## Al₃AsP₂ (P3m1)
r²SCAN results
mean electron effective mass: 0.32 electron masses

## Li2PtCd (F-43m)
r²SCAN results
volume: 15.8 Å³ per atom

## Hf2Cd (I4/mmm)
rev-vdW-DF2 results
computed band gap: 0.00 eV

## CoCu2Sn (P4mm)
GGA-PBE results
volume: 14.6 Å³ per atom

## Ca₄Mg₇Zn (Amm2), +2% biaxial strain parallel to (001)
GGA-PBEsol results
remark: doubtful
energy relative to the unstrained cell: 3.868 meV/atom

## CrMn₅GaGe (Amm2), applied [001]–[010] shear of +1.8%
GGA-PBE results
remark: doubtful
density of states within about 0.2 eV of the Fermi level: 0.885 states/eV per atom
spin polarisation near the Fermi level: 6.79 %
largest spin moment on one atom: 2.036 μB

## Li2Fe2PAs (P4mm), -2.25% uniaxial strain along [001]
GGA-PBE results
density of states within about 0.2 eV of the Fermi level: 0.558 states/eV per atom

## Ir2PtCuAl8 (C222)
GGA-PBEsol results
volume: 15.5 Å³ per atom

## In₂Ga₂N₃As (Pm)
PET-OMAD-S (machine-learned potential) results
shear modulus (Hill average): 41.19 GPa
Young's modulus (Hill average): 110.2 GPa
Poisson's ratio (Hill average): 0.337
Vickers hardness (empirical estimate): 6.219 GPa
longitudinal speed of sound in a polycrystal: 5.137 km/s
transverse speed of sound in a polycrystal: 2.545 km/s

## Cs2Cr4O9 (P42/m)
r²SCAN results
largest spin moment on one atom: 2.020 μB

## KScNiF₆ (Imma)
PBE+U results
net magnetic moment: 0.00 μB per atom

## SnGeSTe (R3m), -1.2% biaxial strain parallel to (0001)
rev-vdW-DF2 results
lowest optical phonon at the zone centre (negative if imaginary): 62.45 cm⁻¹

## K₄Cl₃Br (R3̄m)
PET-MAD-S 1.6 (machine-learned potential) results
formation energy: -2.22 eV per atom

## CuPt-ordered In2AsSb (R3m), +1.5% biaxial strain in the (10-10) plane, other dimensions held
CHGNet 0.3.0 (machine-learned potential) results
energy relative to the unstrained cell: 3.230 meV/atom
mean in-plane stress, positive in tension: 1.006 GPa

## Ag3VO3 (I-43m)
r²SCAN results
net magnetic moment: 0.00 μB per atom

## LaGa2 (P6/mmm)
r²SCAN results
remark: without LO-TO splitting
highest zone-center phonon frequency: 247 cm⁻¹